DFT results

Q: What does WC give for Ta2RuV2N5 (space group No. 156)?
A: The density of states within about 0.2 eV of the Fermi level is 0.364 states/eV per atom.

Task: estimate the rVV10 result for HfSeTe (space group No. 156) (uniaxially strained by +3.6% along [11-20]).
Answer: density of states within about 0.2 eV of the Fermi level 0.225 states/eV per atom, energy relative to the unstrained cell 7.927 meV/atom and uniaxial stress, positive in tension 2.574 GPa

Q: What does HSE06 give for NbW4Mo (space group C2/m) (+3% uniaxial strain along [010])?
A: The density of states within about 0.2 eV of the Fermi level is 0.282 states/eV per atom, the energy relative to the unstrained cell is 14.83 meV/atom and the uniaxial stress, positive in tension is 9.593 GPa.

Q: What does PBEsol give for LiRu2Si (space group No. 225)?
A: The density of states within about 0.2 eV of the Fermi level is 0.953 states/eV per atom and the mean Fermi velocity is 5.298 10⁵ m/s.